{"compound": "monoclinic Ga2O3", "system": "calcium–gallium complex (Ca_{Ga}–Ga_{i}), in its lowest form at each charge", "method": "HSE06", "remark": "not checked against measurements", "change in formation energy at a hydrostatic volume change of -1.5% (charge +2, Fermi level at the valence band top) [meV]": 322, "change in formation energy at a hydrostatic volume change of +1.5% (charge +2, Fermi level at the valence band top) [meV]": -326, "change in formation energy at -2% biaxial strain in the (001) plane (charge +2, Fermi level at the valence band top) [meV]": 254, "change in formation energy at +2% biaxial strain in the (001) plane (charge +2, Fermi level at the valence band top) [meV]": -230, "change in formation energy at -1% strain under uniaxial stress along [100] (charge +2, Fermi level at the valence band top) [meV]": 58, "change in formation energy at +1% strain under uniaxial stress along [100] (charge +2, Fermi level at the valence band top) [meV]": -64}
{"compound": "rock-salt MgO", "system": "nitrogen–vacancy complex (N_{O}–V_{Mg}), charge -1, spin 1, about C2v symmetry, nucleus: O with 6 Mg at 2.08 to 2.14 Å, 2.93 Å from the atom with the most spin, mean of 2 alike", "method": "PBEsol on HSE06 geometries", "isotropic ¹⁷O hyperfine coupling a [MHz]": -2.51, "axial ¹⁷O hyperfine coupling b (A∥ = a + 2b) [MHz]": -4.90, "quadrupole coupling eQVzz/h of ¹⁷O [MHz]": -1.02, "net spin on the atom (in its Voronoi cell) [electrons]": 0.058}
{"compound": "amorphous Si4O5N2", "system": "reaction Si-O + H2 → Si-H + H-O of one molecule with one Si-O bond, mean over 3 typical bonds", "method": "rev-vdW-DF2 on r2SCAN+rVV10 geometries", "remark": "the same calculation in r2SCAN+rVV10 missed its lab check on reaction energies; a learned potential made the glass; at some sites the attacked bond doesn't fully break", "reaction energy (from the free gas and the empty glass, negative if favourable) [eV]": 1.93}
{"compound": "polar o-Hf0.5Zr0.5O2 co-doped on the cation sublattice with Ga (6.25%) and P (6.25%)", "system": "stress-free, one quasi-random Hf14Zr14Ga2P2O64 cell", "method": "HSE06 on r2SCAN+rVV10 geometries", "remark": "not checked against measurements", "calculated band gap (counting any defect levels) [eV]": 5.45}
{"compound": "zinc-blende BN", "system": "carbon–magnesium complex (C_{B}–Mg_{B}), charge -1, spin 1/2, about C1 symmetry, nucleus: B with 4 N at 1.54 to 1.59 Å, 2.55 Å from the atom with the most spin", "method": "PBEsol on HSE06 geometries", "remark": "this charge is never the stable one", "isotropic ¹¹B hyperfine coupling a [MHz]": 10.2, "axial ¹¹B hyperfine coupling b (A∥ = a + 2b) [MHz]": 1.77, "quadrupole coupling eQVzz/h of ¹¹B [MHz]": 0.28, "net spin on the atom (in its Voronoi cell) [electrons]": 0.019}
{"compound": "surface step Cu(CH3N(CH3)CH2C(CH3)O)* → Cu* + CH3N(CH3)CH2C(CH3)O* on the Al/Cu-terminated η2-CuAl(001) surface (axes b < c < a)", "method": "harmonic transition-state theory on rev-vdW-DF2", "remark": "this method missed its lab check on barriers; the saddle has no imaginary mode on a rigid slab", "log10 of the forward rate constant in s⁻¹ (200 °C)": 6.2, "log10 of the forward rate constant in s⁻¹ (300 °C)": 7.3, "log10 of the forward rate constant in s⁻¹ (400 °C)": 8.1, "log10 of the backward rate constant in s⁻¹ (300 °C, per site at unit coverages)": 6.7}
{"compound": "α-Al2O3", "space_group": "R-3c", "system": "carbon substitutional on oxygen, net spin 0 μB at charge +6 and 1 μB at charge +5, in a metastable form at charge +6", "method": "DD-r2SCAN", "remark": "it has rearranged away from the named sites; one charge is never the lowest (negative U); the same atoms are lower as another defect; an unsure charge correction; such values missed their lab check", "vertical emission energy if radiative (electron capture at charge +6) [eV]": 5.46, "vertical photoionization energy (hole release from charge +6) [eV]": 4.69}
{"compound": "amorphous oxide of Ga and Zn in the atomic ratio 1:1", "system": "O atom (bonded to 1 Ga and 2 Zn; to 1 Ga and 3 Zn without the defect; 3.89 Å from the defect) at interstitial H (charge -1; as a hydroxyl; nearest metals Zn at 2.4 Å, Zn at 2.5 Å, Ga at 2.6 Å, Ga at 2.7 Å and Zn at 2.7 Å)", "method": "LAK on r2SCAN geometries", "remark": "such values missed their lab check; a learned potential made the glass; metals trap two of the electrons; includes a lasting rearrangement of the glass", "quadrupole coupling C_Q of ¹⁷O [MHz]": 4.11}
{"compound": "B2Hf", "space_group": "P6/mmm", "system": "bismuth substitutional on boron, rich limits set by the pure elements or spontaneous vacancies, ignoring other compounds", "method": "RPBE on r2SCAN geometries", "remark": "not checked against measurements; may not be converged with the cell's size", "solution energy (Hf-rich, Bi from bulk Bi) [eV]": 9.97, "solution energy (B-rich, Bi from bulk Bi) [eV]": 11.43}
{"compound": "short-circuited W(110)/ZrO2(001)/W(110) capacitor with a polar Pca2_1 film", "system": "8 cation planes thick, bcc W strained to fit the film, abrupt single-domain model, polarization counted from cubic fluorite, with 1/2 H added for each outermost cation at its top interface, polarized away from the top interface", "method": "r2SCAN+rVV10", "remark": "not checked against measurements; includes any change in the interface's reconstruction", "energy change from the stoichiometric interface (relative to H2 at 0 K, uncorrected) [eV per H added]": -0.52}
{"compound": "bare (111)-oriented copper surface", "system": "surface Cu atom (bonded to 9 Cu, and to Cl of the adsorbate; 0.1 Å above the adsorbate-free surface's top heavy atom; one of 3 alike) beside the adsorbed product of the step AlCl3 → AlCl2* + Cl*, coverage 1.14 per nm²", "method": "r2SCAN+rVV10", "remark": "the product may have lower forms", "shortest bond length Cu-Cu [Å]": 2.47, "longest bond length Cu-Cu [Å]": 2.62, "bond length Cu-Cl (to the adsorbate) [Å]": 2.35}
{"compound": "hexagonal La2O3", "space_group": "P-3m1", "system": "nitrogen–vacancy complex (N_{O}–V_{La}), charge +2, at a 4-fold site of O, C1 symmetry", "method": "r2SCAN", "mean distance from N to 2 O neighbours (for the defect's N) [Å]": 1.262, "net spin moment [μB]": 0}